When trigonal Ti7SiC8 (P3m1, no. 156) is calculated with optB88-vdW, the formation enthalpy is 0.22 eV atom⁻¹.
We ran HSE06@PBE on monoclinic NbTaO5 (P2/m, no. 10) (shear strain of +3.38% between the [010] and [100] directions) and found that its calculated direct band gap is 4.177 eV.
We ran PET-OMat-S+D3(BJ) (machine-learned potential) on rhombohedral Ga2SeS (R3m, no. 160) and found that its atomic volume is 22.9 Å³/atom.
We ran DFT-PBEsol on a free-standing 2D crystal of Re2S3Se (in the W2S3Se lattice) (remark: doubtful: the cells may differ in a second way, such as a distortion that only some of them made, so their differences needn't come from the stated change) and found that its density of states N(E) averaged over approximately E_F ± 0.2 eV is 0.374 states/eV per atom.
When CsCl-type WTa is calculated with WC (remark: doubtful: it includes the strain energy of another functional's geometry), the ΔE relative to Cmmm is -34.91 meV per atom.
When trigonal AlGa2P3 (P3m1, no. 156) (ε_[0001] = +2%, uniaxial) is calculated with PBE0@PBE, the calculated direct band gap is 3.414 eV.
When tetragonal ZrHfSr2O6 (P4/mmm, no. 123) is calculated with MACE-MPA-0 (machine-learned potential), the atomic volume is 14.5 Å³/atom.
We ran DFT-PBE on cubic SnAg2Cl6 (Fm-3m, no. 225) and found that its conduction-band effective mass is 0.43 m₀.